First-principles data

DFT (r2SCAN) gives GeSi3 (P-4m2) (+2.4% uniaxial strain along [100], other dimensions held) an average distance from each atom to its closest neighbor of 2.385 angstrom, a smallest first-neighbour distance of silicon of 2.369 angstrom and a longest Si–X distance (X = first-shell neighbor) of 2.423 angstrom.
DFT (r2SCAN) gives Co2N (Pnnm) (+1.8% shear strain between [001] and [100]) an average distance from each atom to its closest neighbor of 1.861 angstrom, a smallest first-neighbour distance of cobalt of 1.861 angstrom and a longest Co–X distance (X = first-shell neighbor) of 1.886 angstrom.